According to HSE12, tetragonal Co4Ga3Ge(110) (P4/mmm, no. 123) (slab thickness = 8.0 Å) has a calculated band gap of 0.00 eV.

At the PBEsol level, monoclinic Sn2Si5C (Pm, no. 6) shows a calculated band gap of 0.00 eV.

According to HSE06, tetragonal Ta4FePt (P4/mcc, no. 124) has a calculated band gap of 0.00 eV.

At the HISS level, orthorhombic ordered Sb2Se1.5Te1.5(010) (Immm, no. 71) (slab thickness = 12.1 Å) shows a calculated band gap of 0.00 eV. Measurements on bulk Sb2Se1.5Te1.5 (alloy) find an optical gap of 0.09 eV (optical properties).

According to PBEsol, tetragonal NiAuSn4 (P4/mmm, no. 123) has a calculated band gap of 0.00 eV.

At the HSE06 level, tetragonal TaCo4Al5 (P4/mmm, no. 123) shows a calculated band gap of 0.00 eV.

According to HSE06, SnGe3O6 (R3) has a calculated band gap of 3.89 eV.

According to HSE12, tetragonal Mg3MnO4(100) (I4/mmm, no. 139) (slab thickness = 10.6 Å) (remark: not the ground state) has a calculated band gap of 2.15 eV.